r2SCAN+rVV10 gives monoclinic In₂HfF₆ (C2/m) a layer exfoliation energy of 14.1 meV/Å^2, an exfoliation energy of 40 meV/atom and a monolayer ionization potential of 6.15 eV.